{"compound": "the gas-phase reaction ZrCl2(OiPr)2 → ZrCl(OiPr)2 + Cl", "method": "PBE0-D3(BJ)", "Zr-Cl distance to the leaving ligand in the reactant [Å]": 2.373, "total Wiberg-Mayer bond order to the leaving ligand": 0.90, "relaxed force constant of the bond that breaks [N/m]": 210, "Bader charge on the leaving ligand in the reactant [e]": -0.68, "electronic dissociation energy to unrelaxed fragments [kJ/mol]": 525}
{"compound": "gas-phase reaction ZrCl3(OSiH3) → ZrCl2(OSiH3) + Cl", "method": "PBE0-D3(BJ)", "Zr-Cl distance to the leaving ligand in the reactant [Å]": 2.335, "total Wiberg-Mayer bond order to the leaving ligand": 1.00, "relaxed force constant of the bond that breaks [N/m]": 236, "Bader charge on the leaving ligand in the reactant [e]": -0.62, "electronic dissociation energy to unrelaxed fragments [kJ/mol]": 512}